Relaxed structures from a DFT study of Hf on Pt's site at the 1/2⟨110⟩ 60° dislocation in Pt (Fm-3m)

They can include metastable forms and reference structures, such as a clean host or a free molecule. Learned potentials proposed many of the starting structures, and made any amorphous part.

The defect in the dipole's cell (HfPt629), relaxed in PBEsol with the first 423 atoms held:
630
Lattice="42.2779 0 -0.6929 1.1936 27.1104 0.6847 0 0 8.3149" pbc="T T T"
Pt 40.86 10.074 -0.264
Pt 42.398 12.442 -0.335
Pt 39.259 14.587 -0.259
Pt 14.929 1.365 -0.198
Pt 28.166 5.28 -0.194
Pt 23.306 5.441 -0.23
Pt 25.012 7.633 -0.173
Pt 39.349 7.726 -0.17
Pt 36.134 9.88 -0.16
Pt 37.696 12.225 -0.211
Pt 41.211 3.319 -0.053
Pt 33.006 5.25 -0.098
Pt 37.839 5.403 -0.083
Pt 29.799 7.508 -0.136
Pt 34.577 7.553 -0.115
Pt 31.403 9.778 -0.118
Pt 26.667 9.852 -0.117
Pt 39.685 1.034 0.012
Pt 36.293 3.096 -0.031
Pt 6.497 8.136 0.16
Pt 3.283 10.302 0.276
Pt 1.832 7.935 0.397
Pt 3.902 3.552 0.641
Pt 0.425 5.613 0.55
Pt 2.385 1.282 0.67
Pt 5.384 5.79 0.67
Pt 7.409 1.505 0.841
Pt 42.799 23.824 0.782
Pt 39.347 25.862 0.753
Pt 41.306 21.53 0.872
Pt 39.896 19.208 1.022
Pt 17.409 1.259 1.143
Pt 40.049 12.33 1.115
Pt 41.607 14.702 1.062
Pt 12.444 1.446 1.191
Pt 19.124 3.394 1.151
Pt 9.064 3.68 1.159
Pt 30.59 5.237 1.244
Pt 25.738 5.352 1.16
Pt 20.866 5.542 1.173
Pt 15.929 5.752 1.247
Pt 27.405 7.556 1.227
Pt 22.625 7.728 1.214
Pt 41.734 7.829 1.162
Pt 38.498 9.97 1.181
Pt 35.341 12.139 1.224
Pt 14.135 3.605 1.255
Pt 35.419 5.313 1.308
Pt 40.266 5.507 1.277
Pt 10.762 5.854 1.346
Pt 32.19 7.507 1.269
Pt 36.963 7.631 1.253
Pt 17.899 7.949 1.26
Pt 13.284 8.148 1.343
Pt 29.034 9.793 1.27
Pt 33.769 9.811 1.255
Pt 24.306 9.941 1.27
Pt 19.616 10.17 1.302
Pt 37.2 0.908 1.405
Pt 42.171 1.156 1.377
Pt 38.747 3.204 1.353
Pt 8.763 8.133 1.436
Pt 14.958 10.408 1.369
Pt 21.236 12.392 1.36
Pt 16.558 12.638 1.411
Pt 2.049 26.11 1.411
Pt 7.009 26.345 1.436
Pt 10.299 10.499 1.458
Pt 11.866 12.784 1.473
Pt 18.149 14.861 1.467
Pt 13.451 15.044 1.499
Pt 8.742 15.061 1.545
Pt 15.062 17.283 1.539
Pt 10.327 17.362 1.539
Pt 7.154 19.589 1.536
Pt 3.893 21.74 1.505
Pt 8.726 21.892 1.52
Pt 5.439 24.047 1.453
Pt 5.625 10.413 1.583
Pt 7.17 12.741 1.56
Pt 4.032 14.919 1.631
Pt 5.595 17.263 1.58
Pt 2.381 19.417 1.591
Pt 16.719 19.502 1.596
Pt 11.931 19.631 1.558
Pt 13.566 21.857 1.617
Pt 10.327 24.161 1.561
Pt 4.186 8.041 1.68
Pt 0.937 10.184 1.742
Pt 2.468 12.557 1.679
Pt 0.869 17.07 1.684
Pt 15.229 24.049 1.711
Pt 11.971 26.372 1.709
Pt 16.908 26.219 1.792
Pt 2.878 5.714 1.933
Pt 1.406 3.435 2.005
Pt 4.893 1.414 2.082
Pt 41.839 25.987 2.124
Pt 6.46 3.672 2.175
Pt 40.326 23.708 2.189
Pt 42.273 19.314 2.337
Pt 42.398 12.442 2.437
Pt 40.791 16.959 2.449
Pt 9.943 1.492 2.474
Pt 23.306 5.441 2.541
Pt 40.859 10.074 2.507
Pt 39.259 14.587 2.513
Pt 14.929 1.365 2.573
Pt 16.637 3.508 2.587
Pt 28.166 5.28 2.577
Pt 18.411 5.65 2.59
Pt 8.079 5.824 2.644
Pt 29.799 7.508 2.636
Pt 25.012 7.633 2.599
Pt 39.349 7.726 2.602
Pt 20.252 7.835 2.617
Pt 36.134 9.88 2.612
Pt 37.696 12.225 2.561
Pt 36.293 3.096 2.741
Pt 41.211 3.319 2.719
Pt 11.615 3.668 2.662
Pt 33.006 5.25 2.674
Pt 37.839 5.403 2.688
Pt 13.394 5.828 2.683
Pt 34.577 7.553 2.657
Pt 15.576 8.061 2.684
Pt 31.403 9.778 2.654
Pt 26.667 9.852 2.654
Pt 21.955 10.049 2.667
Pt 17.285 10.295 2.717
Pt 39.685 1.034 2.783
Pt 11.017 8.177 2.773
Pt 12.629 10.482 2.798
Pt 18.898 12.518 2.77
Pt 14.214 12.732 2.826
Pt 2.986 23.939 2.84
Pt 4.534 26.236 2.789
Pt 6.497 8.136 2.932
Pt 7.97 10.47 2.898
Pt 9.519 12.784 2.899
Pt 15.803 14.967 2.87
Pt 11.096 15.078 2.904
Pt 17.423 17.193 2.923
Pt 7.96 17.331 2.938
Pt 12.695 17.344 2.923
Pt 4.767 19.512 2.939
Pt 9.541 19.634 2.925
Pt 1.466 21.637 2.916
Pt 6.312 21.83 2.886
Pt 11.142 21.902 2.95
Pt 7.883 24.131 2.87
Pt 9.486 26.403 2.935
Pt 3.283 10.302 3.048
Pt 4.817 12.664 3.001
Pt 6.387 15.004 2.968
Pt 3.231 17.173 3.01
Pt 14.325 19.58 2.967
Pt 15.994 21.783 3.035
Pt 12.779 24.121 3.044
Pt 1.679 14.814 3.077
Pt 17.681 23.958 3.103
Pt 1.832 7.935 3.169
Pt 14.443 26.308 3.173
Pt 0.425 5.613 3.322
Pt 2.385 1.282 3.441
Pt 3.902 3.552 3.412
Pt 5.385 5.79 3.442
Pt 39.347 25.862 3.524
Pt 7.409 1.505 3.613
Pt 41.306 21.53 3.643
Pt 42.799 23.824 3.553
Pt 41.607 14.702 3.833
Pt 39.896 19.208 3.794
Pt 17.409 1.259 3.915
Pt 19.124 3.394 3.923
Pt 9.064 3.68 3.931
Pt 25.738 5.352 3.931
Pt 20.866 5.543 3.944
Pt 41.734 7.829 3.933
Pt 40.049 12.33 3.886
Pt 12.444 1.446 3.963
Pt 14.135 3.605 4.027
Pt 30.59 5.237 4.016
Pt 40.266 5.507 4.048
Pt 15.929 5.752 4.018
Pt 32.19 7.507 4.04
Pt 27.405 7.556 3.998
Pt 36.963 7.631 4.025
Pt 22.625 7.728 3.986
Pt 17.9 7.949 4.032
Pt 29.034 9.793 4.042
Pt 33.769 9.811 4.026
Pt 24.306 9.941 4.042
Pt 38.498 9.97 3.953
Pt 35.341 12.139 3.996
Pt 42.171 1.156 4.149
Pt 38.747 3.204 4.125
Pt 35.419 5.313 4.079
Pt 10.763 5.854 4.118
Pt 13.284 8.148 4.114
Pt 19.616 10.17 4.074
Pt 14.958 10.408 4.14
Pt 21.236 12.392 4.132
Pt 37.2 0.908 4.177
Pt 8.763 8.133 4.208
Pt 10.299 10.499 4.23
Pt 16.558 12.638 4.183
Pt 11.866 12.784 4.245
Pt 18.149 14.861 4.239
Pt 5.439 24.047 4.225
Pt 2.049 26.11 4.182
Pt 7.009 26.345 4.208
Pt 7.17 12.741 4.331
Pt 13.451 15.044 4.271
Pt 8.742 15.061 4.316
Pt 15.062 17.283 4.311
Pt 10.327 17.362 4.311
Pt 7.153 19.589 4.308
Pt 11.931 19.631 4.33
Pt 3.893 21.74 4.277
Pt 8.726 21.892 4.292
Pt 10.327 24.161 4.332
Pt 5.625 10.413 4.355
Pt 2.468 12.557 4.45
Pt 4.032 14.919 4.403
Pt 5.595 17.263 4.352
Pt 2.381 19.417 4.362
Pt 16.719 19.502 4.367
Pt 13.566 21.857 4.389
Pt 4.186 8.041 4.452
Pt 0.937 10.184 4.514
Pt 0.869 17.07 4.456
Pt 15.229 24.049 4.482
Pt 11.971 26.372 4.48
Pt 16.908 26.219 4.564
Pt 2.878 5.714 4.705
Pt 1.406 3.435 4.777
Pt 4.894 1.414 4.854
Pt 6.46 3.672 4.947
Pt 41.839 25.987 4.895
Pt 40.325 23.708 4.96
Pt 42.273 19.314 5.109
Pt 9.943 1.492 5.246
Pt 42.398 12.442 5.208
Pt 40.791 16.959 5.22
Pt 14.929 1.365 5.345
Pt 28.166 5.28 5.349
Pt 23.306 5.441 5.313
Pt 40.859 10.074 5.279
Pt 37.696 12.225 5.332
Pt 39.259 14.587 5.284
Pt 16.638 3.508 5.359
Pt 11.615 3.668 5.433
Pt 33.006 5.25 5.445
Pt 18.412 5.65 5.362
Pt 8.079 5.824 5.416
Pt 29.799 7.508 5.408
Pt 25.012 7.633 5.37
Pt 34.577 7.553 5.428
Pt 39.349 7.726 5.373
Pt 20.252 7.835 5.389
Pt 31.403 9.778 5.425
Pt 26.667 9.852 5.426
Pt 36.134 9.88 5.384
Pt 21.955 10.049 5.439
Pt 36.293 3.096 5.513
Pt 41.211 3.319 5.491
Pt 37.839 5.403 5.46
Pt 13.394 5.828 5.455
Pt 15.576 8.061 5.456
Pt 11.017 8.177 5.545
Pt 17.285 10.295 5.489
Pt 18.898 12.518 5.542
Pt 39.685 1.034 5.555
Pt 12.629 10.482 5.569
Pt 14.214 12.732 5.597
Pt 15.803 14.967 5.641
Pt 2.986 23.939 5.612
Pt 7.883 24.131 5.642
Pt 4.534 26.236 5.56
Pt 6.497 8.136 5.703
Pt 7.97 10.47 5.67
Pt 9.519 12.784 5.67
Pt 6.387 15.004 5.739
Pt 11.096 15.078 5.675
Pt 17.423 17.193 5.695
Pt 7.96 17.331 5.71
Pt 12.695 17.344 5.695
Pt 4.767 19.512 5.711
Pt 9.541 19.634 5.697
Pt 14.325 19.58 5.739
Pt 1.465 21.637 5.688
Pt 6.312 21.83 5.658
Pt 11.142 21.902 5.722
Pt 9.486 26.403 5.706
Pt 3.283 10.302 5.819
Pt 4.817 12.664 5.772
Pt 1.679 14.814 5.848
Pt 3.231 17.173 5.782
Pt 15.994 21.783 5.807
Pt 12.779 24.121 5.815
Pt 1.832 7.935 5.94
Pt 17.68 23.958 5.875
Pt 14.443 26.308 5.944
Pt 0.425 5.613 6.093
Pt 2.385 1.282 6.213
Pt 3.902 3.552 6.184
Pt 5.385 5.79 6.213
Pt 42.799 23.824 6.325
Pt 39.347 25.862 6.296
Pt 7.409 1.505 6.384
Pt 41.306 21.53 6.415
Pt 41.607 14.702 6.605
Pt 39.896 19.208 6.565
Pt 17.409 1.259 6.687
Pt 12.444 1.446 6.735
Pt 19.124 3.394 6.695
Pt 9.064 3.68 6.702
Pt 25.738 5.352 6.703
Pt 20.866 5.543 6.716
Pt 41.734 7.829 6.705
Pt 38.498 9.97 6.725
Pt 40.049 12.33 6.658
Pt 14.135 3.605 6.798
Pt 30.59 5.237 6.788
Pt 40.266 5.507 6.82
Pt 15.929 5.752 6.79
Pt 32.19 7.507 6.812
Pt 27.405 7.556 6.77
Pt 36.963 7.631 6.797
Pt 22.625 7.728 6.758
Pt 17.9 7.949 6.803
Pt 29.034 9.793 6.814
Pt 33.769 9.811 6.798
Pt 24.306 9.941 6.814
Pt 19.616 10.17 6.846
Pt 35.341 12.139 6.768
Pt 37.2 0.908 6.948
Pt 42.171 1.156 6.921
Pt 38.747 3.204 6.897
Pt 35.419 5.313 6.851
Pt 10.762 5.854 6.889
Pt 13.284 8.148 6.886
Pt 14.958 10.408 6.912
Pt 21.236 12.392 6.904
Pt 8.763 8.133 6.98
Pt 10.299 10.499 7.002
Pt 16.558 12.638 6.954
Pt 11.866 12.784 7.017
Pt 18.149 14.861 7.011
Pt 13.451 15.044 7.042
Pt 3.893 21.74 7.048
Pt 5.439 24.047 6.996
Pt 2.049 26.11 6.954
Pt 7.009 26.345 6.979
Pt 5.625 10.413 7.126
Pt 7.17 12.741 7.103
Pt 8.742 15.061 7.088
Pt 5.595 17.263 7.123
Pt 15.062 17.283 7.083
Pt 10.327 17.362 7.083
Pt 2.381 19.417 7.134
Pt 16.719 19.502 7.139
Pt 7.153 19.589 7.08
Pt 11.931 19.631 7.101
Pt 8.726 21.892 7.063
Pt 10.327 24.161 7.104
Pt 4.186 8.041 7.224
Pt 2.468 12.557 7.222
Pt 4.032 14.919 7.174
Pt 0.869 17.07 7.227
Pt 13.566 21.857 7.16
Pt 0.937 10.184 7.286
Pt 15.229 24.049 7.254
Pt 16.908 26.219 7.336
Pt 11.971 26.372 7.252
Pt 1.406 3.435 7.549
Pt 2.878 5.714 7.477
Pt 4.893 1.414 7.625
Pt 6.46 3.672 7.718
Pt 40.325 23.708 7.732
Pt 41.839 25.987 7.667
Pt 42.273 19.314 7.88
Pt 9.943 1.492 8.018
Pt 40.791 16.959 7.992
Pt 16.637 3.508 8.131
Pt 18.411 5.65 8.134
Pt 11.615 3.668 8.205
Pt 8.079 5.824 8.187
Pt 13.393 5.828 8.227
Pt 20.252 7.835 8.16
Pt 15.576 8.061 8.227
Pt 21.955 10.049 8.211
Pt 11.017 8.177 8.317
Pt 17.285 10.295 8.261
Pt 12.629 10.482 8.341
Pt 18.898 12.518 8.314
Pt 4.533 26.236 8.332
Pt 7.97 10.47 8.442
Pt 14.214 12.732 8.369
Pt 9.519 12.784 8.442
Pt 15.803 14.967 8.413
Pt 11.096 15.078 8.447
Pt 6.312 21.83 8.429
Pt 2.986 23.939 8.384
Pt 7.883 24.131 8.414
Pt 4.817 12.664 8.544
Pt 6.387 15.004 8.511
Pt 17.423 17.193 8.467
Pt 7.96 17.331 8.482
Pt 12.695 17.344 8.467
Pt 4.767 19.512 8.483
Pt 9.541 19.634 8.468
Pt 14.325 19.58 8.511
Pt 1.465 21.637 8.46
Pt 11.142 21.902 8.493
Pt 9.485 26.403 8.478
Pt 1.679 14.814 8.62
Pt 3.231 17.173 8.554
Pt 15.994 21.783 8.578
Pt 17.68 23.958 8.647
Pt 12.779 24.121 8.587
Pt 14.443 26.308 8.716
Pt 24.826 0.919 -0.363
Pt 29.77 0.775 -0.271
Pt 19.888 1.136 -0.296
Pt 26.503 3.089 -0.282
Pt 31.408 2.986 -0.13
Pt 28.278 12.086 -0.079
Pt 32.99 12.083 -0.126
Pt 29.868 14.34 -0.059
Pt 34.558 14.408 -0.141
Pt 34.732 0.802 -0.005
Pt 23.575 12.269 -0.046
Pt 25.162 14.489 0.008
Pt 31.423 16.649 -0.042
Pt 26.761 16.704 0.048
Pt 32.934 19.022 -0.011
Pt 20.488 14.74 0.061
Pt 22.107 16.965 0.118
Pt 28.396 18.929 0.107
Pt 31.034 21.299 0.105
Pt 23.826 19.193 0.161
Pt 19.104 19.409 0.206
Pt 25.875 21.388 0.165
Pt 20.876 21.595 0.245
Pt 27.64 23.513 0.16
Pt 29.302 25.699 0.245
Pt 32.682 23.479 0.287
Pt 22.628 23.736 0.264
Pt 24.339 25.872 0.278
Pt 19.378 26.11 0.372
Pt 34.335 25.646 0.601
Pt 36.366 21.349 0.776
Pt 37.838 23.592 0.787
Pt 27.286 0.834 1.033
Pt 22.355 1.02 1.047
Pt 24.048 3.18 1.094
Pt 38.442 16.844 1.142
Pt 28.953 3.017 1.157
Pt 36.909 14.482 1.191
Pt 32.252 0.744 1.275
Pt 33.85 3.013 1.328
Pt 30.637 12.051 1.285
Pt 25.922 12.163 1.323
Pt 32.214 14.357 1.288
Pt 33.751 16.681 1.293
Pt 35.213 19.011 1.257
Pt 27.512 14.381 1.364
Pt 22.825 14.615 1.422
Pt 29.106 16.597 1.401
Pt 30.675 18.957 1.423
Pt 24.435 16.836 1.473
Pt 19.771 17.084 1.525
Pt 26.128 19.062 1.515
Pt 28.385 21.279 1.485
Pt 30.128 23.479 1.549
Pt 21.471 19.302 1.575
Pt 33.701 21.329 1.589
Pt 23.317 21.486 1.603
Pt 25.122 23.619 1.599
Pt 26.801 25.787 1.64
Pt 18.422 21.694 1.65
Pt 20.14 23.853 1.69
Pt 31.795 25.657 1.745
Pt 21.853 25.987 1.71
Pt 35.291 23.475 2.042
Pt 36.843 25.731 2.119
Pt 38.862 21.425 2.265
Pt 24.81 0.938 2.411
Pt 29.758 0.769 2.5
Pt 19.886 1.136 2.476
Pt 26.504 3.091 2.49
Pt 21.591 3.279 2.501
Pt 37.536 19.099 2.505
Pt 31.405 2.98 2.641
Pt 32.99 12.081 2.646
Pt 34.558 14.407 2.631
Pt 36.097 16.736 2.609
Pt 28.276 12.078 2.693
Pt 23.575 12.271 2.726
Pt 29.873 14.312 2.716
Pt 31.43 16.636 2.731
Pt 34.725 0.799 2.764
Pt 25.165 14.49 2.779
Pt 20.489 14.74 2.832
Pt 26.765 16.705 2.82
Pt 32.935 19.027 2.76
Pt 22.106 16.965 2.89
Pt 28.417 18.957 2.855
Pt 23.814 19.188 2.933
Pt 30.988 21.287 2.863
Pt 25.814 21.378 2.941
Pt 27.611 23.515 2.939
Pt 19.099 19.405 2.979
Pt 20.843 21.592 3.019
Pt 22.612 23.733 3.035
Pt 29.279 25.694 3.015
Pt 24.327 25.869 3.048
Pt 32.676 23.463 3.059
Pt 19.376 26.11 3.144
Pt 34.327 25.639 3.371
Pt 36.385 21.346 3.551
Pt 37.842 23.594 3.559
Pt 27.286 0.833 3.804
Pt 22.356 1.02 3.822
Pt 28.953 3.018 3.929
Pt 24.048 3.18 3.87
Pt 38.442 16.844 3.915
Pt 32.251 0.742 4.046
Pt 36.909 14.482 3.962
Pt 35.213 19.012 4.029
Pt 33.85 3.013 4.098
Pt 30.638 12.051 4.062
Pt 25.922 12.163 4.095
Pt 27.513 14.384 4.134
Pt 32.214 14.357 4.063
Pt 29.105 16.605 4.149
Pt 33.75 16.684 4.066
Pt 22.825 14.615 4.194
Pt 24.434 16.836 4.245
Pt 30.677 18.956 4.198
Pt 19.771 17.085 4.298
Pt 26.128 19.062 4.276
Pt 21.47 19.302 4.349
Pt 28.356 21.281 4.308
Pt 33.706 21.329 4.339
Pt 30.121 23.48 4.31
Pt 23.308 21.485 4.366
Pt 18.422 21.694 4.427
Pt 25.116 23.617 4.374
Pt 26.795 25.791 4.392
Pt 20.14 23.853 4.466
Pt 31.794 25.656 4.514
Pt 21.853 25.987 4.481
Pt 35.292 23.474 4.81
Pt 36.844 25.731 4.889
Pt 38.859 21.426 5.041
Pt 24.826 0.918 5.186
Pt 19.888 1.136 5.248
Pt 29.768 0.775 5.271
Pt 26.503 3.088 5.262
Pt 21.591 3.28 5.272
Pt 37.533 19.103 5.279
Pt 31.407 2.985 5.411
Pt 32.99 12.083 5.419
Pt 34.559 14.408 5.403
Pt 36.097 16.736 5.38
Pt 34.735 0.803 5.534
Pt 28.278 12.086 5.465
Pt 23.575 12.269 5.497
Pt 29.868 14.34 5.488
Pt 31.424 16.649 5.504
Pt 32.934 19.034 5.533
Pt 25.163 14.489 5.551
Pt 20.488 14.74 5.604
Pt 26.76 16.704 5.592
Pt 28.404 18.929 5.603
Pt 30.998 21.304 5.621
Pt 22.107 16.965 5.662
Pt 23.827 19.194 5.705
Pt 25.863 21.389 5.72
Pt 27.63 23.513 5.721
Pt 19.104 19.409 5.752
Pt 20.874 21.595 5.795
Pt 32.681 23.478 5.831
Pt 22.626 23.736 5.807
Pt 29.296 25.7 5.785
Pt 24.337 25.871 5.821
Pt 19.378 26.11 5.916
Pt 34.34 25.647 6.142
Pt 36.35 21.349 6.322
Pt 37.834 23.59 6.331
Pt 27.294 0.83 6.576
Pt 22.36 1.021 6.592
Pt 24.051 3.176 6.639
Pt 28.954 3.019 6.701
Pt 36.91 14.482 6.734
Pt 38.442 16.844 6.686
Pt 32.275 0.764 6.819
Pt 30.637 12.058 6.831
Pt 32.213 14.363 6.833
Pt 33.75 16.686 6.836
Pt 35.211 19.011 6.802
Pt 33.855 3.018 6.87
Pt 25.922 12.163 6.866
Pt 27.513 14.389 6.907
Pt 29.098 16.633 6.933
Pt 22.824 14.612 6.965
Pt 24.432 16.836 7.017
Pt 30.665 18.987 6.97
Pt 19.771 17.086 7.069
Pt 26.144 19.071 7.051
Pt 21.48 19.305 7.119
Hf 28.489 21.255 7.055
Pt 33.661 21.329 7.118
Pt 23.365 21.492 7.142
Pt 30.126 23.475 7.084
Pt 25.126 23.628 7.146
Pt 18.431 21.696 7.196
Pt 20.147 23.855 7.235
Pt 26.823 25.763 7.173
Pt 31.828 25.687 7.291
Pt 21.859 25.988 7.253
Pt 35.283 23.474 7.584
Pt 36.845 25.731 7.662
Pt 38.857 21.426 7.809
Pt 21.591 3.28 8.043
Pt 37.534 19.101 8.048
Pt 36.096 16.736 8.152
